Simulation summary

At the r²SCAN level, Na$_{6}$AsPS$_{8}$ [Pm] (-2% axial strain in the [001] direction) shows a computed minimum direct band gap of 2.635 eV.

At the HSE level, MgZnS$_{2}$ [P1] (P1 ordered phase) shows a volume of 21.3 Å³ per atom.

At the GGA-PBEsol level, Ge2SSe [P4/mmm] shows a volume of 20.3 Å³ per atom.

According to optB88-vdW, CaCuFeGe2 [I-4m2] (+2.4% biaxial strain in the (001) plane) (remark: not the ground state) has a magnetic moment per atom of 0.42 μB/atom.

According to r²SCAN, Sr$_{2}$CuWO$_{6}$ [I4/m] (+1.5% (100) biaxial strain) has an electronic DOS in a window of about ±0.2 eV centered on the Fermi energy of 0.292 states/eV per atom, an E$_{strain}$ of 3.808 meV/atom and an average in-plane normal stress (+ tensile, − compressive) of 3.454 GPa.

At the PET-OMat-S+D3(BJ) (machine-learned potential) level, SiHBr$_{3}$ [P6$_{3}$] (at 2 gigapascals) shows a volume of 24.9 Å³ per atom.

According to rev-vdW-DF2, TiSn$_{3}$SSe$_{7}$ [Pm] has a volume of 24.7 Å³ per atom.

At the r²SCAN level, MgRhF6 [P-3] shows an electronic DOS in a window of about ±0.4 eV centered on the Fermi energy of 0.500 states/eV per atom, a spin polarization near the Fermi level of -78.97 %, a highest spin moment of any atom of 0.615 Bohr magnetons and a relative energy E$_{rel}$ (reference: R$\bar{3}$ ordering) of 173.3 meV/atom.

According to WC, RbCaRhF6 [F-43m] has an electron band mass of 1.79 m₀.

According to DFT-LDA, MnPt$_{6}$Ni [P4/mmm] has a formation enthalpy of -0.14 eV per atom.

According to optB88-vdW, Ru$_{5}$CoNi$_{2}$ [I4/mmm] has a magnetic moment per atom of 0.21 μB/atom.

At the PBEsol+SOC level, Fe$_{3}$Al$_{2}$Ge [P$\bar{3}$m1] shows an electronic DOS in a window of about ±0.2 eV centered on the Fermi energy of 0.923 states/eV per atom, a highest spin moment of any atom of 0.406 Bohr magnetons and a largest single-atom μ$_{orb}$ (magnitude) of 0.021 Bohr magnetons.

According to SevenNet-0 (machine-learned potential), Zr$_{6}$N [P$\bar{3}$1m] has a formation enthalpy of -0.56 eV per atom.

At the r²SCAN+rVV10 level, MnCdS2 [P-4m2] (remark: not the ground state) shows a volume of 20.8 Å³ per atom.

At the PET-OMat-S (machine-learned potential) level, Sn$_{3}$Ge$_{2}$Si$_{7}$ [Cm] (+1.2% axial strain in the [001] direction) shows a volume of 24.4 Å³ per atom.

According to PET-OMAD-S (machine-learned potential), La$_{3}$In$_{4}$Ge$_{2}$ [C2/m] (-1.5% (001) biaxial strain) has an E$_{strain}$ of 5.653 meV/atom and an average in-plane normal stress (+ tensile, − compressive) of -2.334 GPa.

According to PET-OMat-S (machine-learned potential), Rh$_{3}$Cu$_{7}$ [Cm] has a bulk modulus B$_{0}$ of 166 GPa.

At the HSE level, PtPd$_{2}$Ge$_{4}$ [R$\bar{3}$m] shows a computed E$_{gap}$ of 0.00 eV.

At the GGA-PBEsol level, Al$_{4}$SnSiS$_{2}$ [I$\bar{4}$] shows a formation enthalpy of -0.29 eV per atom.

At the HSE06+D3(BJ) level, N [P$\bar{1}$] (under uniaxial strain of +1.5% in the [010] direction, other dimensions fixed) shows an electron band mass of 1.22 m₀.

According to rev-vdW-DF2, SnPbC$_{2}$ [P3m1] has a formation enthalpy of 1.18 eV per atom.

According to r²SCAN, Ni$_{5}$PtAl$_{2}$ [I4/mmm] has a formation enthalpy of -0.49 eV per atom.

According to DFT-LDA, NbCoNiAl [F-43m] (remark: doubtful) has a bulk modulus B$_{0}$ of 222 GPa.

According to PET-OMat-S (machine-learned potential), Nb$_{4}$W$_{5}$Co [P4/mmm] has a volume of 16.4 Å³ per atom.